DFT results

Compound, Space group, System, Method, Remark, Result
α-cristobalite SiO2(101) with 4.9 single silanols per nm², -, "band of the bend of OH bonded to Si (mixed with the Si-O stretch of OH bonded to Si; one mode per cell) at the reacting site before the step O-HfCl3* + H2Se → O-HfCl2(SeH)* + HCl (earlier: HfCl4 binds at O-H and loses Cl as HCl), 1.6 nm² cell", GGA-PBEsol, such values missed their lab check in r2SCAN+rVV10, band position (harmonic approximation) 908 cm-1
wurtzite zinc(II) oxide, "P6_3mc, no. 186", "copper-sulfur pair (Cu_Zn–S_O), charge +2, C1 symmetry, local vibrational mode: the highest of 3 found about its light atoms, mainly a stretch of O-S", r²SCAN, "its lab check passed, but had no case like this", harmonic wavenumber ν̃ 715 cm-1; harmonic vibrational wavenumber after ³²S → ³⁴S isotopic substitution at the S atom of the defect 708 cm-1; harmonic vibrational frequency with ¹⁸O substituted for ¹⁶O at an O site 1.66 Å from the defect S atom 688 cm-1
wurtzite GaN, P63mc, "B on Ga's site next to Mn on Ga's site, charge +2, Cs symmetry, local vibrational mode: the 5th highest of 8 found about its light atoms, mostly of atoms other than the defect's B, in a phonon gap", r²SCAN, "its lab check passed, but had no case like this", harmonic wavenumber ν̃ 500 cm-1; ν̃_harm (¹⁴N → ¹⁵N at an N 1.53 Å from the defect B) 492 cm-1
clean Mo(110) surface, -, "band of the antisymmetric Mo-C stretch of C bonded to three Mo, O and W (the 2nd highest in wavenumber of 3 such; one mode per cell) at the reacting site after the step W(CO)6 → W(CO)5* + CO*, 1.1 nm² cell", rev-vdW-DF2, such values missed their lab check in r2SCAN+rVV10; the product may have lower forms, band position (harmonic approximation) 372 cm-1
"Si(100)-(2×1), with one H on each dimer atom", -, "band of the bend of SiH bonded to three Si (2 modes per cell) at the reacting site before the step Si-H* + B2H6 → Si-B2H5* + H2, 1.2 nm² cell", GGA-PBEsol, -, mean harmonic wavenumber weighted by IR intensity 583 cm-1
"OH-covered monoclinic HfO2(-111) (2.3 terminal OH nm⁻², 2.3 bridging OH nm⁻²)", -, "band of the Si-O stretch of O bonded to Hf and Si (one mode per cell) at the reacting site after the step O-H* + SiCl4 → O-SiCl3* + HCl, 1.3 nm² cell", GGA-PBEsol, such values missed their lab check in r2SCAN+rVV10; the product may have lower forms, band position (harmonic approximation) 886 cm-1
β-Si3N4(0001) with 6.0 NH2 and 6.0 NH per nm², -, "band of the antisymmetric N-C stretch of CH3 bonded to N (mixed with the rock of CH3 bonded to N; 2 modes per cell) at the reacting site after the step N-H* + HfCp(NMe2)3 → N-Hf(C5H5)(NMe2)2* + HNMe2, 1.5 nm² cell", rev-vdW-DF2, such values missed their lab check in r2SCAN+rVV10; the product may have lower forms, mean harmonic wavenumber weighted by IR intensity 1130 cm-1
amorphous InGaZnO4 slab bearing 6.9 OH per square nanometer of surface, -, "band of the Ga-O stretch of O bonded to Ga and Si (mixed with the Si-O stretch of O bonded to Ga and Si; 2 modes per cell) at the reacting site after the step O-H* + O-SiH3* → (O)2SiH2* + H2 (earlier: SiH3(NiPr2) binds at O-H and loses NiPr2 as HNiPr2), 1.2 nm² cell", GGA-PBEsol, "such values missed their lab check in r2SCAN+rVV10; one small patch, and a learned potential made the glass; the product may have lower forms", mean harmonic wavenumber weighted by IR intensity 535 cm-1
wurtzite aluminum nitride, -, "boron-yttrium pair (B_Al–Y_Al), charge -1, Cs symmetry, local vibrational mode: the 3rd highest of 3, mostly of atoms other than the defect's B, in a phonon gap", r²SCAN, "its lab check passed, but had no case like this", harmonic wavenumber ν̃ 604 cm-1; harmonic wavenumber ν̃ after ¹¹B → ¹⁰B isotope substitution of the defect boron atom 605 cm-1
4H-silicon carbide, -, "phosphorus-vacancy pair (P_Si–V_Si), 4H polytype, charge -2, C1 but nearly Cs symmetry, further mode above the host's phonon bands: the highest of 2, largest on a C with 3 Si as neighbours", r²SCAN, -, harmonic wavenumber ν̃ 1000 cm-1